Calculations on a (110) film of VRu (approximately 8 Å thick, with Cu on the outermost Ru sites) with LDA yield an electron work function of 4.61 eV. With r²SCAN+D3(BJ), we obtain for HfZr3Sn2S4Se8 (Cm, #8) a hole eff. mass (directional harmonic avg.) of 0.297 mₑ and an enthalpy of mixing ΔH_mix from the P3m1 end members Hf2SnS2Se4 and Zr2SnS2Se4 of 1.086 meV/atom.